First-principles data

pyrite-type PbO2 in Pa-3 was studied in DFT (LDA), where its lowest zone-center optical phonon frequency (negative if imaginary) equals 38.86 cm^-1. arsenopyrite-type FeAsTe (uniaxially strained by -2% along [010]) was studied in DFT-PBEsol, where its lowest zone-center optical phonon frequency (negative if imaginary) equals 100.1 cm^-1. Mn4Pt3Ni in P4/mmm (lattice parameters set to Mn4Co3Ni values) was studied in DFT-PBEsol, where its lowest zone-center optical phonon frequency (negative if imaginary) equals 89.20 cm^-1. Within SevenNet-0 (machine-learned potential), W2TaMo3 in P2/m is found to have a lowest zone-center optical phonon frequency (negative if imaginary) of 63.15 cm^-1.